LiCaMgSiN3 (C2/m, no. 12), valence-band holes by r2SCAN+SOC => Seebeck coefficient at 900 K (doping 1e+18 per cm³) 712 μV/K, Seebeck coefficient at 900 K (doping 1e+19 per cm³) 514 μV/K, Seebeck coefficient at 900 K (doping 1e+20 per cm³) 319 μV/K, Seebeck coefficient at 900 K (doping 1e+21 per cm³) 143 μV/K
Y4GaGe3 (Pmm2, no. 25) by r2SCAN => electron phonon coupling lambda 0.31, three lowest branches share of lambda 20 %, superconducting temperature 0.00 K, superconducting temperature anisotropic 0.00 K, Sommerfeld coefficient with phonon enhancement 13 mJ/(K² mol of formula units), states of both spins at Fermi level 0.52 per eV per atom
InB4O7 (Pmn21, no. 31), absolute temperature 300 K by r2SCAN => frequency below which heat is carried in 100 nm grains (50%) 278 cm-1, frequency below which heat is carried in 100 nm grains (90%) 570 cm-1
Ca2ZrS4 (Pbam, no. 55) by r2SCAN => rms displacement along one axis at 298 K (Ca) 0.111 Å, rms displacement along one axis at 298 K (Zr) 0.105 Å, rms displacement along one axis at 298 K (S) 0.093 Å
NaCa2Si3O8(OH) (P-1), holes by r2SCAN+SOC (remark: The holes are so heavy that they may hop rather than move in bands, which the calculation assumes) => Seebeck coefficient at 300 K (doping 1e+18 per cm³) 785 μV/K, Seebeck coefficient at 300 K (doping 1e+19 per cm³) 586 μV/K, Seebeck coefficient at 300 K (doping 1e+20 per cm³) 388 μV/K, Seebeck coefficient at 300 K (doping 1e+21 per cm³) 190 μV/K
β-tricadmium tellurate, negative charge carriers (e⁻) by HSE06+SOC => Seebeck coefficient at 900 K (doping 1e+18 per cm³) -464 μV/K, Seebeck coefficient at 900 K (doping 1e+19 per cm³) -270 μV/K, Seebeck coefficient at 900 K (doping 1e+20 per cm³) -105 μV/K
full-Heusler Ru2TiSi by r2SCAN => specific heat at 300 K 0.321 J/(g K)
full-Heusler Ru2VGa by r2SCAN+SOC (remark: The undoped crystal's own electrons and holes change the coefficient by 10 μV/K or more up to 10²¹ per cm³ at 300 K, up to 10²¹ at 600 K and up to 10²¹ at 900 K, and the second set's often at heavier doping and lower temperature too. Those values hang on the overlap, and on giving electrons and holes the same relaxation time. HSE06 gives these bands no gap) => undoped conductivity over relaxation time (300 K) 92 ×10¹⁸ per Ω m s, undoped conductivity over relaxation time (600 K) 93 ×10¹⁸ per Ω m s, undoped conductivity over relaxation time (900 K) 96 ×10¹⁸ per Ω m s
PdTeO3 (P21/m, no. 11) by r2SCAN and r2SCAN+rVV10 => electronic permittivity 5.87, ionic permittivity 3.68, refractive index 2.42, birefringence 0.167, reflectance below the gap 0.173, electronic polarisability 11.2 Å³ per formula unit
LiMgVO4 (Cmcm, no. 63), absolute temperature 300 K by r2SCAN => frequency below which heat is carried (50%) 103 cm-1, frequency below which heat is carried (90%) 240 cm-1
Lu3AlO6 (R-3, no. 148), valence-band holes by r2SCAN+SOC (remark: The holes are so heavy that they may hop rather than move in bands, which the calculation assumes) => Seebeck coefficient at 900 K (doping 1e+18 per cm³) 850 μV/K, Seebeck coefficient at 900 K (doping 1e+19 per cm³) 651 μV/K, Seebeck coefficient at 900 K (doping 1e+20 per cm³) 453 μV/K, Seebeck coefficient at 900 K (doping 1e+21 per cm³) 255 μV/K
KAg3Mn(CN)6 (P312, no. 149) by r2SCAN (remark: without LO-TO splitting) => highest zone-center phonon frequency 2212 cm⁻¹
Mg2ScNbO6 (R3) by r2SCAN (remark: without LO-TO splitting) => highest zone-center phonon frequency 772 cm⁻¹
Cu2O (dicopper oxide) (Imma, no. 74), valence-band holes by r2SCAN+SOC (remark: The undoped crystal's own electrons and holes change the coefficient by 10 μV/K or more up to 10²⁰ per cm³ at 300 K, up to 10²¹ at 600 K and up to 10²¹ at 900 K, and the second set's often at heavier doping and lower temperature too. Those values, of which some even have their sign reversed, hang on the overlap, and on giving electrons and holes the same relaxation time. r2SCAN can close a real gap. HSE06 gives these bands a gap of 0.80 eV) => highest power factor over relaxation time (300 K) 17 ×10¹⁰ W/(m K² s), highest power factor over relaxation time (600 K) 41 ×10¹⁰ W/(m K² s), highest power factor over relaxation time (900 K) 44 ×10¹⁰ W/(m K² s)
CuAs2O6 (C2/m, no. 12) by r2SCAN and HSE06 => static dielectric constant 10.4
Mn5Ge3 (P63/mcm), at 300 K by r2SCAN => cubic forces at classical thermal displacements percent of harmonic 17, four phonon percent of heat carrying phonons scattering 12, tunnelling percent of conductivity 9